{"formula": "VPt5P", "sg": "P4/mmm", "xc": "r2SCAN meta-GGA", "computed band gap [eV]": 0.0}
{"formula": "Li4MgPt2In", "sg": "P-4m2", "xc": "r2SCAN meta-GGA", "states at the Fermi level [per eV per atom]": 0.31}
{"formula": "Y6P3TeSe2", "sg": "C2/m", "xc": "r2SCAN meta-GGA", "width of hyperbolic range [eV]": 0.41, "mean interband ε2 from 800 to 2500 nm": 4.0}
{"formula": "C3H6AuIN2S", "sg": "P21/c", "xc": "r2SCAN+rVV10", "energy above hull [meV/atom]": 146, "cohesive energy [eV/atom]": 4.09, "density [g/cm³]": 3.94, "formation energy with spin-orbit coupling [eV/atom]": -0.150}
{"formula": "PdAuSi", "sg": "F-43m", "xc": "r2SCAN meta-GGA", "nearest neighbours (Au–Si) [Å]": 2.52, "nearest neighbours (Pd–Si) [Å]": 2.52}
{"formula": "C11H16N4O", "sg": "P-1", "xc": "HSE06 hybrid DFT", "computed band gap [eV]": 4.7}
{"formula": "RhPtGe2", "sg": "Pmn21", "xc": "r2SCAN meta-GGA", "states at Fermi level with spin-orbit coupling [per eV per atom]": 0.14}
{"formula": "AuSn2GeTe4", "sg": "P2/m", "xc": "r2SCAN+rVV10", "colour CIELAB (L*)": 86, "colour CIELAB (a*)": 0.00, "colour CIELAB (b*)": -2, "colour CIELAB (C*)": 2}
{"formula": "Sr3LaMnCrO8", "sg": "Amm2", "xc": "r2SCAN+U", "quadrupole coupling size (Mn) [MHz]": 5.56, "highest NQR line (Mn) [MHz]": 1.62, "field gradient Vzz (Cr) [×10²¹ V/m²]": 0.31, "field gradient's asymmetry (Cr)": 0.78, "quadrupole coupling size (Cr) [MHz]": 1.11, "highest NQR line (Cr) [MHz]": 0.607}
{"formula": "Zr4SnN3", "sg": "P63/mmc", "xc": "r2SCAN meta-GGA", "electrons per atom (filled shells, N 2p)": 4.1, "band centre from the Fermi level (filled shells, N 2p) [eV]": -5.47}
{"formula": "Zr3Ir2", "sg": "P-3m1", "xc": "r2SCAN meta-GGA", "volume [Å³/atom]": 20}
{"formula": "Y2Ag3Sn", "sg": "Fmmm", "xc": "r2SCAN meta-GGA", "mean Bader basin volume (Y) [Å³]": 16.9, "mean Bader basin volume (Ag) [Å³]": 24.7, "mean Bader basin volume (Sn) [Å³]": 29.6}